Calculated properties

We ran HSE06 without dispersion (on r²SCAN+U+rVV10's structures) on CuS4O13 in P-1 (scheme: MBD-FI, parts: layers) and found that its exfoliation energy E_exf at the HSE06 level with no vdW term is -2.1 meV/Å^2.